Calculated properties

With transition-state theory on ωB97M-V//r2SCAN+rVV10, we obtain for (cyclopentadienyl)trimethoxohafnium adsorbed on a full inhibitor layer of aniline (bound by aniline + OH* → C6H6N* + H2O; 4.2 per nm²), less one molecule per cell, on a-HfO2 with a surface OH coverage of 6.7 per nm² (1.19 nm² periodic slab, gas held at 10 Pa) (remark: not checked against measurements; it binds more strongly between the inhibitors; one patch of a glass that a learned potential made; rates may be too high at low temperature; with estimated vibrations) a log10(equilibrium coverage) of the molecularly adsorbed species at 250 °C, as a fraction of sites and with reactions neglected of -4.4. With r2SCAN+rVV10, we obtain for the reaction Ru(PhEt)(Et-chd) → C16H21Ru* + H* (by C-H scission; Ru(PhEt)(Et-chd) = (1-ethyl-1,4-cyclohexadiene)(ethylbenzene)ruthenium) on TiN(111), with a full layer of O in the places of the next N, and H on one O in three (0.93 nm² cell) a length of the new H-O bond in the product of 0.97 Å and a length of the new C-O bond in the product of 1.40 Å. With transition-state theory on rev-vdW-DF2//r2SCAN+rVV10, we obtain for the reaction [C2H3O2]* + Ru(cymene)(chd) → [C2H3O2]Ru(cymene)* + chd (Ru(cymene)(chd) = (1,3-cyclohexadiene)(p-cymene)ruthenium) at a full inhibitor layer of acetic acid (bound by AcOH + OH* → C2H3O2* + H2O; 3.4 per nm²) on amorphous SiO2 with 4.1 OH per nm² (1.45 nm² cell, gas at 10 Pa) (remark: not checked against measurements; from a constrained structure, not a true saddle; one patch of a glass that a learned potential made; the products lie above the transition state; the slab has a lower form; with estimated vibrations) a log10 of the reaction probability at 250 °C of -28.5. Calculations on the reaction HfCp(NMe2)3 → Hf(C5H5)(NMe2)2* + NMe2* (HfCp(NMe2)3 = (cyclopentadienyl)tris(dimethylamido)hafnium) at a full inhibitor layer of butyltrihydroxysilane (bound by Si(nBu)(OH)3 → SiC4H11O3* + ½ H2; 5.4 per nm²) on bare W(110) slab (lateral cell area: 1.48 nm²) with r2SCAN+rVV10 (remark: not checked against measurements; a surface atom is drawn up, over an unknown barrier; from a constrained structure, not a true saddle) yield a transition-state energy relative to the separated reactants of 10.76 eV, a reaction barrier from the adsorbed state of 11.31 eV and an inhibitor-induced shift in transition-state energy (inhibited minus uninhibited surface, each at its best site) of 13.73 eV. With transition-state theory on r2SCAN+rVV10, we obtain for the reaction HfCp2Me2 → Hf(C5H5)Me2* + C5H5* (HfCp2Me2 = bis(cyclopentadienyl)dimethylhafnium) at a full inhibitor layer of butanethiol (bound by BuSH → C4H9S* + ½ H2; 5.7 per nm²) on bare Ru(0001) slab (1.57 nm² periodic slab, gas held at 10 Pa) (remark: not checked against measurements; a surface atom is drawn up, over an unknown barrier; from a constrained structure, not a true saddle; with estimated vibrations) a log10 of the prefactor of the reaction from the adsorbed state in s⁻¹ at 250 °C of 10.6 and a log10 of the rate constant from the adsorbed state in s⁻¹ at 250 °C of -51.4.